Calculated properties

regular Si-O bond near the interface of nitrided SiO2 on 4H-SiC(11-20), 0.7 Å into the amorphous SiO2 from interface 1, total charge 0, reaction: Si-O + HF → Si-F + H-O; r2SCAN (remark: one path at one site in one model; an end point may not be fully relaxed; not checked against measurements); Ea,fwd 1.11 eV; barrier height for the reverse reaction 0.17 eV; energy of reaction (final minus initial state) 0.94 eV
Si dangling bond back-bonded to two Si and one O near the SiO2/Si(001) interface, 1.2 Å into the Si from interface 1, total charge 0, reaction: Si-H → bare Si + H in a nearby bond; HSE06 (remark: one path at one site in one model; this method missed its lab check); Ea,fwd 2.93 eV; barrier height for the reverse reaction 0.51 eV; energy of reaction (final minus initial state) 2.42 eV
a Si dangling bond (backed by three Si) near the interface of SiO2 on Si0.75Ge0.25(001) strained to Si, 0.8 Å into the Si0.75Ge0.25 from interface 2, total charge 0, reaction: Si• + HCl → Si-Cl + H; LC-ωPBE (remark: one path at one site in one model; the released atom ends up bonded, not free; not checked against measurements); Ea,fwd 0.70 eV; barrier height for the reverse reaction 1.58 eV; energy of reaction (final minus initial state) -0.88 eV
a regular O atom near the interface of amorphous SiO2 on amorphous InGaZnO4, 2.2 Å into the amorphous InGaZnO4 from interface 2, total charge +1, reaction: O-H → H on another O, sought towards the channel's middle; HSE06 (remark: one path at one site in one model; not checked against measurements); Ea,fwd 0.69 eV